Simulation summary

Q: What does r²SCAN+rVV10 give for AlB2 [P6/mmm]?
A: The magnetization M is 0.00 μ_B/atom.

Task: estimate the r²SCAN+U+rVV10 result for NiFeO(PO4) [Pnma].
Answer: magnetization M 0.00 μ_B/atom

Task: estimate the PBE0 result for Ag7CuAu8F32 [I422].
Answer: magnetization M 0.00 μ_B/atom

Task: estimate the r2SCAN meta-GGA result for ErRh4Ge6 [I-42m] (remark: 4f moments left out).
Answer: magnetization M 0.00 μ_B/atom